Calculated properties

rev-vdW-DF2 gives the reaction Si3H8* → SiH3SiH2SiH2* + H* on Ni/Si-terminated NiSi(111) precovered with 1.9 acac per nm² (1.54 nm² cell, acac: acetylacetonate) a Si–H distance in the transition state, breaking bond of 1.62 Å, a magnitude of the imaginary frequency at the transition state in the rigid-slab approximation of 193 cm^-1, a q_Bader(ads) at the TS of -0.18 e and a ZPE correction to the forward barrier of -0.07 eV.

rev-vdW-DF2 gives the Langmuir–Hinshelwood reaction between SiH4* and F* giving SiH3* and HF* on Si-terminated HfSi(210) (axis convention b < c < a) a Si–H distance in the transition state, breaking bond of 2.35 Å, a H-F bond length in the transition state (forming bond) of 1.17 Å, a magnitude of the imaginary frequency at the transition state in the rigid-slab approximation of 902 cm^-1, a q_Bader(ads) at the TS of -0.92 e and a ZPE correction to the forward barrier of -0.14 eV.

rev-vdW-DF2 predicts that the reaction SiHCl3* → SiCl3* + H* on Si-terminated MnP-type RhSi(011) (axes b < a < c) precovered with 3.8 CH2CHCH2 per nm² (slab cell with a surface area of 1.58 nm²) (remark: the layer has a lower arrangement that the search missed; the layer rearranges into a higher form than its reference, and a lower one may exist; further bonds break past the saddle) has a Si–H distance in the transition state, breaking bond of 1.57 Å, a magnitude of the imaginary frequency at the transition state in the rigid-slab approximation of 87 cm^-1, a q_Bader(ads) at the TS of -0.12 e and a ZPE correction to the forward barrier of -0.05 eV.

rev-vdW-DF2 gives cleavage of SiH3Cl* into SiH2Cl* + H* on a NiSi2(111) slab terminated by Si and pre-covered by 1.7 PF3 per nm² (slab cell with a surface area of 1.15 nm²) a Si–H distance in the transition state, breaking bond of 1.79 Å, a magnitude of the imaginary frequency at the transition state in the rigid-slab approximation of 412 cm^-1, a q_Bader(ads) at the TS of -0.36 e and a ZPE correction to the forward barrier of -0.09 eV.